At the a collision-limit estimate on ωB97M-V//PBE0-D3(BJ) with Lindemann falloff level, the gas-phase reaction [CH3][N]1[SiH]2[N]([CH3])[C]12[CH3] → [CH3][N]1[SiH]2[N][C]12[CH3] + CH3 (remark: not checked against measurements) shows an upper bound on the rate constant as log10(k/s⁻¹), 300 °C, 100 Pa N2 of -7.6.

At the a collision-limit estimate on ωB97M-V//PBE0-D3(BJ) with Lindemann falloff level, the gas-phase reaction CH2CO → CH2 + CO (remark: not checked against measurements; the products need a change of spin) shows an upper bound on the rate constant as log10(k/s⁻¹), 300 °C, 100 Pa N2 of -17.1.

According to a collision-limit estimate on CCSD(T)//PBE0-D3(BJ) with Lindemann falloff, the gas-phase reaction PhEt → cyclo[C(CHCH3)CHCHCHCHCH] + H (PhEt: ethylbenzene) (remark: not checked against measurements) has an upper bound on the rate constant as log10(k/s⁻¹), 300 °C, 100 Pa N2 of -16.4.

According to a collision-limit estimate on ωB97M-V//PBE0-D3(BJ) with Lindemann falloff, the gas-phase reaction MoOF2 → MoF2 + O (remark: not checked against measurements) has an upper bound on the rate constant as log10(k/s⁻¹), 300 °C, 100 Pa N2 of -44.5.

At the a collision-limit estimate on CCSD(T)//PBE0-D3(BJ) with Lindemann falloff level, the gas-phase reaction Al(iPr-amd)(C2H5)2 → Al(C2H5)2 + iPr-amd (iPr-amd: N,N'-diisopropylacetamidinate) (remark: not checked against measurements) shows an upper bound on the rate constant as log10(k/s⁻¹), 300 °C, 100 Pa N2 of -25.7.

According to a collision-limit estimate on ωB97M-V//PBE0-D3(BJ) with Lindemann falloff, the gas-phase reaction MoO2Br → MoOBr + O (remark: not checked against measurements) has an upper bound on the rate constant as log10(k/s⁻¹), 300 °C, 100 Pa N2 of -39.4.

According to a collision-limit estimate on ωB97M(2)//PBE0-D3(BJ) with Lindemann falloff, the gas-phase reaction SiH3Br → SiH3 + Br (remark: not checked against measurements) has an upper bound on the rate constant as log10(k/s⁻¹), 300 °C, 100 Pa N2 of -21.0.

According to a collision-limit estimate on ωB97M(2)//PBE0-D3(BJ) with Lindemann falloff, the gas-phase reaction Ir(EtCp)(CO)2 → Ir(CO)2 + EtCp (remark: not checked against measurements; far from the other functionals; spin-orbit coupling is treated only roughly) has an upper bound on the rate constant as log10(k/s⁻¹), 300 °C, 100 Pa N2 of -19.5.

According to transition-state theory on CCSD(T)//PBE0-D3(BJ) with Lindemann falloff, the gas-phase reaction Ta((CH3)3CN)(N(CH3)2)3 → Ta((CH3)3CN)(CH3NCH2)(N(CH3)2) + HN(CH3)2 (remark: the same calculation in ωB97M-V missed its lab check on main-group rates; the saddle lies below the separated products) has an upper bound on the rate constant as log10(k/s⁻¹), 300 °C, 100 Pa N2 of -4.4.

At the a collision-limit estimate on ωB97M-V//PBE0-D3(BJ) with Lindemann falloff level, the gas-phase reaction CH3NC(CH3)NCO → CH3C(N)NCO + CH3 (remark: not checked against measurements) shows an upper bound on the rate constant as log10(k/s⁻¹), 300 °C, 100 Pa N2 of -11.5.

At the a collision-limit estimate on CCSD(T)//PBE0-D3(BJ) with Lindemann falloff level, the gas-phase reaction cyclo[CH(CH3)CH2CH2CH2CH2CH2] → cyclo[C(CH3)CH2CH2CH2CH2CH2] + H (remark: not checked against measurements) shows an upper bound on the rate constant as log10(k/s⁻¹), 300 °C, 100 Pa N2 of -19.7.

According to a collision-limit estimate on PBE0-D3(BJ) with Lindemann falloff, the gas-phase reaction cyclo[C(CH2CH3)CH2CH2CHCHCH] → cyclo[C(CH2CH3)CH2CHCHCHCH] + H (remark: not checked against measurements) has an upper bound on the rate constant as log10(k/s⁻¹), 300 °C, 100 Pa N2 of -10.2.

At the a collision-limit estimate on r2SCAN-D4//PBE0-D3(BJ) with Lindemann falloff level, the gas-phase reaction CH3Cl → CH3 + Cl (remark: not checked against measurements) shows an upper bound on the rate constant as log10(k/s⁻¹), 300 °C, 100 Pa N2 of -17.6.

According to transition-state theory on r2SCAN-D4//PBE0-D3(BJ) with Lindemann falloff, the gas-phase reaction Sc(Me-amd)3 → Sc(CH3NC(CH3)NCH2)(Me-amd) + HMe-amd (HMe-amd: N,N'-dimethylacetamidine, Me-amd: N,N'-dimethylacetamidinate) (remark: the same calculation in ωB97M-V missed its lab check on main-group rates; the saddle lies below the separated products; a bond opens before this saddle, over an unknown barrier) has an upper bound on the rate constant as log10(k/s⁻¹), 300 °C, 100 Pa N2 of -7.8.

At the a collision-limit estimate on CCSD(T)//PBE0-D3(BJ) with Lindemann falloff level, the gas-phase reaction NHNH → NHN + H (remark: not checked against measurements) shows an upper bound on the rate constant as log10(k/s⁻¹), 300 °C, 100 Pa N2 of -13.7.

According to a collision-limit estimate on PBE0-D3(BJ) with Lindemann falloff, the gas-phase reaction CH3NC(CH3)NCH2 → CH3CNCH3 + CH2N (remark: not checked against measurements) has an upper bound on the rate constant as log10(k/s⁻¹), 300 °C, 100 Pa N2 of -8.6.

According to a collision-limit estimate on r2SCAN-D4//PBE0-D3(BJ) with Lindemann falloff, the gas-phase reaction SiCl2(CH3)2 → SiCl2CH3 + CH3 (remark: not checked against measurements) has an upper bound on the rate constant as log10(k/s⁻¹), 300 °C, 100 Pa N2 of -13.9.

At the a collision-limit estimate on ωB97M-V//PBE0-D3(BJ) with Lindemann falloff level, the gas-phase reaction Al(CH3)3 → Al(CH3)2 + CH3 (remark: not checked against measurements) shows an upper bound on the rate constant as log10(k/s⁻¹), 300 °C, 100 Pa N2 of -14.8.

According to a collision-limit estimate on ωB97M(2)//PBE0-D3(BJ) with Lindemann falloff, the gas-phase reaction cyclo[C(CH2CH3)(SiCl3)CHCHCHCH] → cyclo[C(SiCl3)CHCHCHCH] + C2H5 (remark: not checked against measurements) has an upper bound on the rate constant as log10(k/s⁻¹), 300 °C, 100 Pa N2 of -6.5.

According to transition-state theory on CCSD(T)//PBE0-D3(BJ) with Lindemann falloff, the gas-phase reaction Al(MeCp)(CH3)2 → AlH(CH3)2 + cyclo[C(CH2)CHCHCHCH] (remark: the same calculation in ωB97M-V missed its lab check on main-group rates; the saddle lies below the separated products; a bond opens before this saddle, over an unknown barrier) has an upper bound on the rate constant as log10(k/s⁻¹), 300 °C, 100 Pa N2 of -3.9.

At the a collision-limit estimate on r2SCAN-D4//PBE0-D3(BJ) with Lindemann falloff level, the gas-phase reaction IrF3 → IrF2 + F (remark: not checked against measurements) shows an upper bound on the rate constant as log10(k/s⁻¹), 300 °C, 100 Pa N2 of -16.6.

According to a collision-limit estimate on CCSD(T)//PBE0-D3(BJ) with Lindemann falloff, the gas-phase reaction Al(CH3CH(CH2)CH3)2(CH2CHCH2) → Al(CH3CH(CH2)CH3)(CH2CHCH2)(CH3CHCH2) + CH3 (remark: not checked against measurements) has an upper bound on the rate constant as log10(k/s⁻¹), 300 °C, 100 Pa N2 of -9.6.

According to a collision-limit estimate on PBE0-D3(BJ) with Lindemann falloff, the gas-phase reaction Co(iPr-amd)2 → Co(CH3CH(CH3)NC(CH3)NCHCH3)(iPr-amd) + CH3 (iPr-amd: N,N'-diisopropylacetamidinate) (remark: not checked against measurements; a ground state's spin is unsure) has an upper bound on the rate constant as log10(k/s⁻¹), 300 °C, 100 Pa N2 of -8.4.

According to transition-state theory on ωB97M-V//PBE0-D3(BJ) with Lindemann falloff, the gas-phase reaction AlH2Cp → AlH + CpH (remark: this method missed its lab check on main-group rates; a bond opens before this saddle, over an unknown barrier) has an upper bound on the rate constant as log10(k/s⁻¹), 300 °C, 100 Pa N2 of -7.1.